Simulation summary

Formula	Symmetry	Theory	Result
Bi2MnIrO8	Cmmm	r2SCAN+U	mean Bader charge (Bi) 2.34 e; mean Bader charge (Mn) 1.82 e; mean Bader charge (Ir) 2.03 e; mean Bader charge (O) -1.07 e
SrNb3O7N	No. 8	r2SCAN meta-GGA	mean Bader charge (Sr) 1.68 e; mean Bader charge (Nb) 2.76 e; mean Bader charge (O) -1.21 e; mean Bader charge (N) -1.51 e
Ga2(SeO3)3	P63/m	r2SCAN meta-GGA	mean Bader charge (Ga) 2.04 e; mean Bader charge (Se) 2.11 e; mean Bader charge (O) -1.16 e
Rh3Sn	No. 139	r2SCAN meta-GGA	mean Bader charge (Rh) -0.28 e; mean Bader charge (Sn) 0.84 e
Mg2IrPd	P4/mmm	r2SCAN meta-GGA	mean Bader charge (Mg) 1.60 e; mean Bader charge (Ir) -1.90 e; mean Bader charge (Pd) -1.31 e
Cu4Au3Zn4	Immm	r2SCAN meta-GGA	mean Bader charge (Cu) 0.08 e; mean Bader charge (Au) -0.53 e; mean Bader charge (Zn) 0.31 e
Mg3Cu	Pnma	r2SCAN meta-GGA	mean Bader charge (Mg) 1.32 e; mean Bader charge (Cu) -3.95 e
CaZn3Al	No. 107	r2SCAN meta-GGA	mean Bader charge (Ca) 1.39 e; mean Bader charge (Zn) -0.64 e; mean Bader charge (Al) 0.54 e